{"compound": "Rh₅Pt₃", "space_group": "P4/mmm", "method": "HSEsol", "calculated E_gap [eV]": 0.00}
{"compound": "MgV₂Ga₄", "space_group": "I4/mmm", "system": "Mo_{V} center, 1 in 8", "method": "r²SCAN", "remark": "doubtful: the cells may be in different spin or electronic states, so their differences needn't come from the stated change", "DOS near EF (about ±0.4 eV) [states/eV per atom]": 0.246}
{"compound": "PdSn4", "space_group": "P4/nbm", "system": "(100) surface, 12.9 Å film", "method": "HSE06", "DOS near EF (about ±0.2 eV) [states/eV per atom]": 0.441}
{"compound": "B₅N₃P₂", "space_group": "Imm2", "system": "B_{P}⁰ center, 70-atom cell, from the pure elements", "method": "r²SCAN", "energy of formation [eV]": 0.61}
{"compound": "Sc6ZnTe2", "space_group": "P-62m", "method": "HSE06", "remark": "doubtful: it includes the strain energy of another functional's geometry", "E_form [eV per atom]": -0.70}
{"compound": "Y₄TaN₅", "space_group": "I4", "method": "HSE06", "remark": "doubtful: it includes the strain energy of another functional's geometry", "E_form [eV per atom]": -1.66}
{"compound": "HfTi7N8", "space_group": "C2/m", "method": "GGA-PBEsol", "E_form [eV per atom]": -1.94}
{"compound": "Sr₂CaZn₉", "space_group": "C2/m", "system": "V_{Zn}⁰ center (site 1 of 3), 36-atom cell, from the pure elements", "method": "AM05", "remark": "doubtful: it includes the strain energy of another functional's geometry", "energy of formation [eV]": 1.77}
{"compound": "HfPt₄In", "space_group": "P2₁/m", "system": "In_{Hf}⁰ center, 24-atom cell", "method": "r2SCAN+SOC", "DOS near EF (about ±0.4 eV) [states/eV per atom]": 0.420}
{"compound": "NbW2SnS8", "space_group": "P3m1", "system": "neutral S vacancy (site 4 of 8), 36-atom cell, from the pure elements", "method": "MACE-MPA-0 (machine-learned potential)", "remark": "doubtful: it includes the strain energy of another functional's geometry", "energy of formation [eV]": 2.24}
{"compound": "yttrium zirconate (Y₂Zr₂O₇)", "space_group": "C2/m", "system": "(010) surface plane, 4.7 Å film", "method": "r²SCAN", "IP [eV]": 5.36}
{"compound": "YH6Cu3O6Cl3", "space_group": "P-3m1", "system": "F substituting for Cl (14-fold site), 1 in 6", "method": "GGA-PBEsol", "remark": "not the ground state", "total spin moment ms of the cell [μ_B]": 6, "largest local magnetic moment (spin contribution) [μ_B]": 0.641}